Crystal, Symmetry, Method, Largest atom-resolved magnetic moment [μB], Magnetization [T], E(lowest non-FM order) − E(FM) [meV per magnetic atom]
tetragonal lead manganese oxide Pb2MnO4, P42/mbc, r2SCAN, 2.52, 0.00, -5